Computed values

At the PBEsol on rescaled r²SCAN geometries level, a self-supporting film (orientation (110), thickness 2.34 nm) of gold dialuminide (space group Fm-3m, #225) (11-atomic-layer film with current flowing along [1-10] at 300 K) (remark: not checked against measurements) shows a ballistic conductance per width of 19.0 G₀/nm, a ballistic conductance per cross-sectional area of 0.630 ×10¹⁵ S/m², a ratio to the bulk's ballistic conductance per area of 0.878 and a ratio to the bulk's conductivity (at the same constant relaxation time) of 0.767. At the PBEsol on rescaled r²SCAN geometries level, a self-supporting film (orientation (112), thickness 1.09 nm) of niobium monophosphide (space group I4_1md, #109) (10-atomic-layer slab with inequivalent surfaces, ordered Cl overlayer adsorbed on the Nb-terminated top at a coverage of 3.4 atoms nm⁻², current in the [1-10] direction at 300 K) (remark: not checked against measurements; functionals differ widely on its moments) shows a ballistic conductance per width of 2.98 G₀/nm, a ballistic conductance per cross-sectional area of 0.213 ×10¹⁵ S/m², a ratio to the bulk's ballistic conductance per area of 2.96, a ratio to the bulk's conductivity (at the same constant relaxation time) of 1.14 and a ratio to the clean film's ballistic conductance (along the same crystal direction) of 0.808. According to DFT-r2SCAN, a self-supporting film (orientation (111), thickness 0.87 nm) of titanium disilicide (space group Fddd, #70) (cell setting a shortest and c longest, 14 layers thick, Si termination top and bottom with the cut 0.28 Å above the next Si layer, ordered adsorbed N at 4.4 nm⁻² on the top side only, 300 K, current flowing along [1-10]) (remark: not checked against measurements) has a ballistic conductance per width (Fermi level shifted by -0.2 eV) of 4.74 G₀/nm, a ballistic conductance per width (Fermi level shifted by -0.1 eV) of 4.55 G₀/nm, a ballistic conductance per width (Fermi level shifted by +0.1 eV) of 4.52 G₀/nm and a ballistic conductance per width (Fermi level shifted by +0.2 eV) of 4.14 G₀/nm. According to PBEsol on rescaled r²SCAN geometries, a self-supporting film (orientation (111), thickness 1.19 nm) of gold (space group Fm-3m, #225) (5 atomic planes, ordered array of 6.8 N adatoms per nm² on the upper surface, at 300 K, current flow in the [10-1] direction) (remark: not checked against measurements) has a ballistic conductance per width of 8.10 G₀/nm, a ballistic conductance per cross-sectional area of 0.532 ×10¹⁵ S/m², a ratio to the bulk's ballistic conductance per area of 0.580, a ratio to the bulk's conductivity (at the same constant relaxation time) of 0.390 and a ratio to the clean film's ballistic conductance (along the same crystal direction) of 0.566.